Calculated properties

rVV10 predicts that monoclinic ZrS2Br2 [C2/m, #12] (biaxially strained by +1% in the (001) plane) (remark: without LO-TO splitting) has a highest zone-center phonon frequency of 515 cm-1.

r²SCAN gives ScHf4Ti [Amm2] (-1.2% biaxial strain in the (100) plane) (remark: without LO-TO splitting) a highest zone-center phonon frequency of 237 cm-1.

r²SCAN predicts that orthorhombic Al3CuNi2 [Cmmm, #65] (remark: without LO-TO splitting) has a highest zone-center phonon frequency of 350 cm-1.

PET-OMat-S (machine-learned potential) gives hexagonal Nb3C2As [P63/mmc, #194] (remark: without LO-TO splitting) a highest zone-center phonon frequency of 574 cm-1.

HSE gives tetragonal PtRh2LuB [P4/mmm, #123] (remark: without LO-TO splitting) a highest zone-center phonon frequency of 591 cm-1.

GGA-PBEsol gives trigonal ordered Zr0.5Ti0.25Hf0.25N [P3m1, #156] (remark: without LO-TO splitting) a highest zone-center phonon frequency of 666 cm-1.

r²SCAN gives fluorite-type PtAl2 [Fm-3m] (remark: without LO-TO splitting) a highest zone-center phonon frequency of 297 cm-1.

r²SCAN predicts that monoclinic ordered In0.5Ga0.25Al0.25P [Cm, #8] (remark: without LO-TO splitting) has a highest zone-center phonon frequency of 425 cm-1.

GGA-PBEsol gives rhombohedral TaScSr2O6 [R-3, #148] (remark: without LO-TO splitting) a highest zone-center phonon frequency of 826 cm-1.

HSE gives monoclinic TaLuO4 [P2/c, #13] (remark: without LO-TO splitting) a highest zone-center phonon frequency of 833 cm-1.

PET-OMAD-S (machine-learned potential) predicts that tetragonal AlSn2MgSr [I-4m2, #119] (remark: without LO-TO splitting) has a highest zone-center phonon frequency of 246 cm-1.

PET-OMAD-S (machine-learned potential) predicts that tetragonal BiTeO [I4/mmm, #139] (remark: without LO-TO splitting) has a highest zone-center phonon frequency of 351 cm-1.

PET-OMat-S (machine-learned potential) predicts that orthorhombic Pt2Ir2Sr4C3N [Fmmm, #69] (remark: without LO-TO splitting) has a highest zone-center phonon frequency of 904 cm-1.

vdW-DF2 predicts that monoclinic PbCl2 [P21/m, #11] (biaxially strained by +0.5% in the (100) plane) (remark: without LO-TO splitting) has a highest zone-center phonon frequency of 183 cm-1.

r²SCAN gives monoclinic MoLuO4I [C2/m, #12] (remark: without LO-TO splitting) a highest zone-center phonon frequency of 949 cm-1.

GGA-PBEsol predicts that cubic CuCo2Nb [Fm-3m, #225] (biaxially strained by +1.5% in the (001) plane) (remark: without LO-TO splitting) has a highest zone-center phonon frequency of 249 cm-1.